First-principles data

Calculations on the tetragonal CaRhPtGa2(100) surface in P4/nmm (d_slab = 8.5 Å) with v2-sregTM yield a DOS within ~0.2 eV of E_F of 0.407 states/eV per atom.

With PET-OMat-S (machine-learned potential), we obtain for tetragonal WMo2Co2 in I4mm a mean atomic volume of 14 Å3/atom.